Simulation summary

Formula; Symmetry; System; Theory; Remark; Result
ordered Hf0.25Ti0.75Se1.5S0.5; -; free-standing 2D crystal, on the lattice of HfSn3Se6S2; r2SCAN; -; ionization energy 6.06 eV
Si3Ge2Sn; Imm2; -; GFN1-xTB (tight binding); -; volume 24.2 Å³/atom
SrMnGe2O7; Cmcm; -; r2SCAN; -; net moment 0.00 μB/atom
ordered GaSe0.625S0.375; P3m1; -1% biaxial strain in the (0001) plane; PBE+D3(BJ); -; "energy relative to the unstrained cell 1.778 meV/atom; mean in-plane stress, positive in tension -1.238 GPa"
Ga2NSb; P-4m2; -; optB88-vdW; without LO-TO splitting; top optical phonon 398 cm-1
Re3B; Cmcm; -; MS2; doubtful: it includes the strain energy of another functional's geometry; energy of formation -0.15 eV/atom
low clinoenstatite magnesium metasilicate; -; +1.6% biaxial strain in the (010) plane; r2SCAN; -; "longest distance from O to its first shell of neighbours 1.683 Å; strain normal to the (010) plane -1.143 %"
GeC; P63/mmc; -; r2SCAN+D3(BJ); -; volume 10.3 Å³/atom
LiBaGaP2; I-4m2; -; WC; -; theoretical band gap 0.35 eV
ZnGaAlO4; Imma; -; r2SCAN; -; bulk modulus 205 GPa
ZrNb3C4; R-3m; +1% biaxial strain in the (0001) plane; CHGNet 0.3.0 (machine-learned potential); -; "energy relative to the unstrained cell 2.781 meV/atom; mean in-plane stress, positive in tension 3.648 GPa"
CoPtSi2; P2_1; +2.25% biaxial strain in the (010) plane, other dimensions held; MS2; -; density of states within about 0.2 eV of the Fermi level 0.395 states/eV per atom